* BaNiRhGe$_{2}$ (I-4m2): PBEsol ρ$_{0λ}$ within the basal plane 13.78 10⁻¹⁶ Ω m², product of resistivity and electron mean free path along the c direction 24.68 10⁻¹⁶ Ω m², Voigt-Reuss-Hill Poisson ratio ν$_{VRH}$ 0.315, speed of sound (longitudinal, polycrystalline) 3.817 km s⁻¹, transverse wave speed c$_{T}$ in a polycrystalline solid 1.984 km s⁻¹, θ$_{D}$ from the mean sound velocity 243.2 K
* ZrRuAuZn (I-4m2): r2SCAN ρ$_{0λ}$ within the basal plane 35.93 10⁻¹⁶ Ω m², product of resistivity and electron mean free path along the c direction 6.198 10⁻¹⁶ Ω m²
* ScSnO$_{2}$ (R-3m): PBEsol ρ$_{0λ}$ within the basal plane 12.81 10⁻¹⁶ Ω m², product of resistivity and electron mean free path along the c direction 403.7 10⁻¹⁶ Ω m², Voigt-Reuss-Hill Poisson ratio ν$_{VRH}$ 0.311, speed of sound (longitudinal, polycrystalline) 6.000 km s⁻¹, transverse wave speed c$_{T}$ in a polycrystalline solid 3.143 km s⁻¹, θ$_{D}$ from the mean sound velocity 427.3 K
* LaTiPd2 (P4/mmm): r2SCAN ρ$_{0λ}$ within the basal plane 9.129 10⁻¹⁶ Ω m², product of resistivity and electron mean free path along the c direction 23.16 10⁻¹⁶ Ω m²
* ordered Ba$_{0.75}$Ca$_{0.25}$ (I4/mmm), in the Ba$_{3}$Sr lattice: PBEsol ρ$_{0λ}$ within the basal plane 34.29 10⁻¹⁶ Ω m², product of resistivity and electron mean free path along the c direction 31.38 10⁻¹⁶ Ω m²
* La$_{2}$Cu$_{2}$GeAl (P-6m2): PBEsol ρ$_{0λ}$ within the basal plane 14.21 10⁻¹⁶ Ω m², product of resistivity and electron mean free path along the c direction 26.46 10⁻¹⁶ Ω m², Voigt-Reuss-Hill Poisson ratio ν$_{VRH}$ 0.339, speed of sound (longitudinal, polycrystalline) 4.152 km s⁻¹, transverse wave speed c$_{T}$ in a polycrystalline solid 2.050 km s⁻¹, θ$_{D}$ from the mean sound velocity 244.7 K
* WRuIr2 (P4/mmm), on the lattice of WRuNi2: r2SCAN ρ$_{0λ}$ within the basal plane 9.802 10⁻¹⁶ Ω m², product of resistivity and electron mean free path along the c direction 8.859 10⁻¹⁶ Ω m²
* TaPd$_{2}$In (P4/mmm): r2SCAN ρ$_{0λ}$ within the basal plane 7.839 10⁻¹⁶ Ω m², product of resistivity and electron mean free path along the c direction 11.76 10⁻¹⁶ Ω m²
* alpha-tantalum, +1% [001] uniaxial strain: BEEF-vdW ρ$_{0λ}$ within the basal plane 4.309 10⁻¹⁶ Ω m², product of resistivity and electron mean free path along the c direction 4.461 10⁻¹⁶ Ω m², E$_{strain}$ 0.578 meV/atom, tension-positive uniaxial stress 1.166 GPa
* Lu$_{2}$N (P-3m1): r2SCAN ρ$_{0λ}$ within the basal plane 13.45 10⁻¹⁶ Ω m², product of resistivity and electron mean free path along the c direction 14.85 10⁻¹⁶ Ω m²
* MgCd2Sn (P4/mmm), on the lattice of MgAg2Sn: PBEsol ρ$_{0λ}$ within the basal plane 8.367 10⁻¹⁶ Ω m², product of resistivity and electron mean free path along the c direction 7.628 10⁻¹⁶ Ω m²
* yttrium monocarbide (YC) (R-3m), in the YB lattice: r2SCAN ρ$_{0λ}$ within the basal plane 9.265 10⁻¹⁶ Ω m², product of resistivity and electron mean free path along the c direction 84.83 10⁻¹⁶ Ω m²
* BaPdGaSi$_{2}$ (I4mm): PBEsol ρ$_{0λ}$ within the basal plane 20.26 10⁻¹⁶ Ω m², product of resistivity and electron mean free path along the c direction 18.52 10⁻¹⁶ Ω m², Voigt-Reuss-Hill Poisson ratio ν$_{VRH}$ 0.268, speed of sound (longitudinal, polycrystalline) 4.786 km s⁻¹, transverse wave speed c$_{T}$ in a polycrystalline solid 2.694 km s⁻¹, θ$_{D}$ from the mean sound velocity 328.6 K
* Hf$_{2}$CSb (R-3m), in the Ti$_{2}$CSb lattice: r2SCAN ρ$_{0λ}$ within the basal plane 8.551 10⁻¹⁶ Ω m², product of resistivity and electron mean free path along the c direction 17.89 10⁻¹⁶ Ω m²
* CaAuCuSi2 (I-4m2): PBEsol ρ$_{0λ}$ within the basal plane 15.45 10⁻¹⁶ Ω m², product of resistivity and electron mean free path along the c direction 12.08 10⁻¹⁶ Ω m², Voigt-Reuss-Hill Poisson ratio ν$_{VRH}$ 0.290, speed of sound (longitudinal, polycrystalline) 5.013 km s⁻¹, transverse wave speed c$_{T}$ in a polycrystalline solid 2.727 km s⁻¹, θ$_{D}$ from the mean sound velocity 351.4 K
* MgIrZn$_{2}$ (I4/mmm): r2SCAN ρ$_{0λ}$ within the basal plane 11.14 10⁻¹⁶ Ω m², product of resistivity and electron mean free path along the c direction 10.43 10⁻¹⁶ Ω m²
* Ti2AlC (R-3m): PBEsol ρ$_{0λ}$ within the basal plane 12.98 10⁻¹⁶ Ω m², product of resistivity and electron mean free path along the c direction 57.27 10⁻¹⁶ Ω m², structural energy difference relative to the P63/mmc form 44.97 meV/atom
* YRh$_{2}$Zn$_{3}$ (P6/mmm): PBEsol ρ$_{0λ}$ within the basal plane 14.64 10⁻¹⁶ Ω m², product of resistivity and electron mean free path along the c direction 8.930 10⁻¹⁶ Ω m², Voigt-Reuss-Hill Poisson ratio ν$_{VRH}$ 0.331, speed of sound (longitudinal, polycrystalline) 4.923 km s⁻¹, transverse wave speed c$_{T}$ in a polycrystalline solid 2.473 km s⁻¹, θ$_{D}$ from the mean sound velocity 326.5 K
* Zr$_{2}$CO (R-3m), at p = 2 GPa: r2SCAN+rVV10 ρ$_{0λ}$ within the basal plane 9.251 10⁻¹⁶ Ω m², product of resistivity and electron mean free path along the c direction 28.28 10⁻¹⁶ Ω m²
* Ca$_{2}$AuMg (P4/mmm), in the Ca$_{2}$AuAg lattice: r2SCAN ρ$_{0λ}$ within the basal plane 11.59 10⁻¹⁶ Ω m², product of resistivity and electron mean free path along the c direction 11.15 10⁻¹⁶ Ω m²
* MoRu$_{2}$Ni (P-6m2), at p = 4.5 GPa: r2SCAN ρ$_{0λ}$ within the basal plane 5.392 10⁻¹⁶ Ω m², product of resistivity and electron mean free path along the c direction 6.502 10⁻¹⁶ Ω m²
* LuO (P63/mmc): PBEsol ρ$_{0λ}$ within the basal plane 23.62 10⁻¹⁶ Ω m², product of resistivity and electron mean free path along the c direction 6.418 10⁻¹⁶ Ω m²
* LaNiZnAl (R3m): r2SCAN ρ$_{0λ}$ within the basal plane 13.19 10⁻¹⁶ Ω m², product of resistivity and electron mean free path along the c direction 18.20 10⁻¹⁶ Ω m²
* AgLa2 (P4/mmm): PBEsol ρ$_{0λ}$ within the basal plane 10.37 10⁻¹⁶ Ω m², product of resistivity and electron mean free path along the c direction 20.27 10⁻¹⁶ Ω m², Voigt-Reuss-Hill Poisson ratio ν$_{VRH}$ 0.325, speed of sound (longitudinal, polycrystalline) 2.787 km s⁻¹, transverse wave speed c$_{T}$ in a polycrystalline solid 1.420 km s⁻¹, θ$_{D}$ from the mean sound velocity 154.4 K
* bcc molybdenum, +3% uniaxial deformation along [001], cell otherwise fixed: LAK ρ$_{0λ}$ within the basal plane 7.247 10⁻¹⁶ Ω m², product of resistivity and electron mean free path along the c direction 7.279 10⁻¹⁶ Ω m², E$_{strain}$ 18.47 meV/atom, tension-positive uniaxial stress 12.27 GPa
* CaPdZnGe (R3m): r2SCAN+D3(BJ)-ATM ρ$_{0λ}$ within the basal plane 13.44 10⁻¹⁶ Ω m², product of resistivity and electron mean free path along the c direction 17.54 10⁻¹⁶ Ω m²
* NiAs-type titanium arsenide, at p = 4 GPa: r2SCAN ρ$_{0λ}$ within the basal plane 16.95 10⁻¹⁶ Ω m², product of resistivity and electron mean free path along the c direction 9.017 10⁻¹⁶ Ω m²
* NbZn$_{2}$ (P6/mmm): r2SCAN ρ$_{0λ}$ within the basal plane 55.17 10⁻¹⁶ Ω m², product of resistivity and electron mean free path along the c direction 9.449 10⁻¹⁶ Ω m²
* Si$_{3}$C (P3m1), at p = 10 GPa: GAM ρ$_{0λ}$ within the basal plane 16.99 10⁻¹⁶ Ω m², product of resistivity and electron mean free path along the c direction 31.27 10⁻¹⁶ Ω m²
* NiSn (P63/mmc): r2SCAN ρ$_{0λ}$ within the basal plane 7.030 10⁻¹⁶ Ω m², product of resistivity and electron mean free path along the c direction 14.16 10⁻¹⁶ Ω m²
* CaYSe$_{2}$ (P4/mmm): r2SCAN ρ$_{0λ}$ within the basal plane 18.04 10⁻¹⁶ Ω m², product of resistivity and electron mean free path along the c direction 20.37 10⁻¹⁶ Ω m²
* LaYSiSe (R3m), in the LaYGeSe lattice: r2SCAN ρ$_{0λ}$ within the basal plane 83.53 10⁻¹⁶ Ω m², product of resistivity and electron mean free path along the c direction 104.8 10⁻¹⁶ Ω m²